{"compound": "In3AlAs4", "space_group": "P-43m", "system": "niobium replacing indium, alloy with an ordered atomic arrangement", "method": "hybrid DFT (HSE06)", "Nb–As nearest-neighbour bond length for charge +2 [Å]": 2.49, "Δr(Nb) from the lattice site, q = +2 [Å]": 0.02}